Calculated properties

| crystal | symmetry | case | measured | theory | result |
|---|---|---|---|---|---|
| GdMg3Be(BF4)7F4 | P1 | - | - | r2SCAN+rVV10 | shear modulus G 26 GPa; Young's modulus 63 GPa |
| α-eucryptite (LiAlSiO4) | - | - | - | r2SCAN | magnetization M 0.00 μ_B/atom |
| Cs3Li2SiSe2 | P-42m | (001) surface | - | DD-RSH-CAM, as a correction to r2SCAN+rVV10 | depth of the valence band maximum below the vacuum level from DD-RSH-CAM 1.93 eV; electron affinity χ calculated with DD-RSH-CAM -0.79 eV |
| Fe2Co | I4/mmm | - | - | r2SCAN | lowest formation energy of an AB + BA antisite defect pair 0.35 eV |
| Mg2Al2GeTe3 | P21 | - | - | HSE06 | theoretical band gap 1.59 eV |
| Mg4InPTe4 | Cmc21 | face: (1 1 0) | - | a search for surface states (r2SCAN) | theoretical total extent of surface states into the band gap 0.00 eV; theoretical extent of occupied surface states into the band gap 0.00 eV; theoretical in-gap extent of unoccupied surface states below the bulk CBM 0.00 eV |
| ordered ZnTe0.5S0.5 | Cm | - | ZnTe0.5S0.5 (alloy): band gap = 2.36 eV | HSE06 | theoretical band gap 2.11 eV |
| Li2SiSe3 | Cmc21 | - | - | r2SCAN+rVV10 | formation enthalpy -0.99 eV/atom |
| NiCu12Ga3 | P63/mmc | - | - | r2SCAN-L | formation enthalpy -0.05 eV/atom |
| Hg2GeSiP4 | I-4 | - | - | HSE06 | theoretical minimum direct energy gap 1.42 eV; theoretical Eg (with SOC) 1.41 eV |
| Sr5Ta6O20 | P-1 | - | - | r2SCAN+rVV10 | atomic volume 13.8 Å3/atom |
| Sr3MgGeTe2 | P4/nmm | - | - | r2SCAN+rVV10 | magnetization M 0.00 μ_B/atom |